DFT results

compound; symmetry; case; method; remark; ΔEf [eV]
Sc4InGeC2; P-6m2; V(Ge) (q = 0) center, 32-atom cell, from the pure elements; PET-OMat-S (machine-learned potential); -; 1.31
ScIn3Ga2N6; P3m1; V(N) (q = 0) center (site 3 of 6), 36-atom cell, from the pure elements; DFT-PBEsol; -; 1.70
Hf6GaBi2; P-62m; Hf(Bi) (q = 0) center, 27-atom cell, from the pure elements; rev-vdW-DF2; doubtful: it includes the strain energy of another functional's geometry; 2.15
SrPtAl6; P4/mmm; V(Pt) (q = 0) center, 32-atom cell, from the pure elements; SCAN+rVV10; doubtful: it includes the strain energy of another functional's geometry; 4.91
SrScAs; P4/nmm; neutral Sc vacancy, 48-atom cell, from the pure elements; DFT-PBEsol; -; 0.99
AgHS; C2/m; neutral H interstitial, 24-atom cell, from the pure elements; DFT (LDA); doubtful: it includes the strain energy of another functional's geometry; 1.00
ordered W0.25Mo0.75STe; P-6m2; V(S) (q = 0) center (next to 3 W), 48-atom cell, from the pure elements; BEEF-vdW; doubtful: it includes the strain energy of another functional's geometry; 3.57
NbSn2S6; -; neutral S vacancy (next to 1 Nb and 2 Sn) in a sheet, 27-atom cell, from the pure elements; MACE-MPA-0 (machine-learned potential); -; 1.29
Na3InP2O8; C2/m; V(Na) (q = 0) center (6-fold site), 42-atom cell, from the pure elements; DFT (LDA); doubtful: it includes the strain energy of another functional's geometry; 4.97
BaRh6Ge4; P-6m2; V(Ge) (q = 0) center (9-fold site), 33-atom cell, from the pure elements; SevenNet-l3i5 (machine-learned potential); -; 3.39
In2GaAs3; P21; Ga(In) (q = 0) center (site 1 of 2), 24-atom cell, from the pure elements; mBEEF; doubtful: it includes the strain energy of another functional's geometry; -0.01
AgBiSBr2; Cmcm; neutral Bi-on-Ag antisite, 30-atom cell, from the pure elements; HSE06+D3(BJ); doubtful: it includes the strain energy of another functional's geometry; 1.83
PbSn5Se6; C2/m; V(Sn) (q = 0) center (site 3 of 3), 36-atom cell, from the pure elements; DFT-r2SCAN; doubtful: the cells may differ in a second way, such as a distortion that only some of them made, so their differences needn't come from the stated change; 0.51
Sr3MgCu3; P21/m; neutral Cu vacancy (9-fold site), 28-atom cell, from the pure elements; DFT-r2SCAN; -; 0.07
Ni14GaAl; P4/mmm; neutral Ni vacancy (site 4 of 5), 32-atom cell, from the pure elements; DFT-PBEsol; -; 1.84
Y2Ta2C3; P-1; neutral C vacancy (next to 3 Ta and 3 Y), 35-atom cell, from the pure elements; MACE-MPA-0 (machine-learned potential); -; 2.10
ordered W1.5Mo0.5SiC3; P3m1; V(Si) (q = 0) center (site 1 of 2), 48-atom cell, from the pure elements; PET-OMat-S (machine-learned potential); -; 4.14
TaMo3S4Te4; Pm; Mo(Te) (q = 0) center (site 2 of 4), 24-atom cell, from the pure elements; PET-OMat-S (machine-learned potential); doubtful: it includes the strain energy of another functional's geometry; 3.63
TiSnPt2S8; P3m1; V(Pt) (q = 0) center (site 2 of 2), 36-atom cell, from the pure elements; rVV10; doubtful; 4.32
ordered LiInS0.5Te1.5; C2; V(In) (q = 0) center, 32-atom cell, from the pure elements; DFT-HSE06; -; 3.62
ordered Mg0.5Hg0.5Te; P-4m2; H(i) (q = 0) center, 32-atom cell, from the pure elements; r2SCAN+D3(BJ)-ATM; doubtful; 1.48
shandite Ni3Pb2S2; -; V(S) (q = 0) center, 28-atom cell, from the pure elements; DFT-PBEsol; -; 2.79
BaLaPd2As2; P-3m1; V(Pd) (q = 0) center, 24-atom cell, from the pure elements; DFT-PBEsol; -; 1.21
ordered Hg0.25Zn0.75S0.75Te0.25; Cm; V(Hg) (q = 0) center, 32-atom cell, from the pure elements; DFT-PBEsol; doubtful; 0.28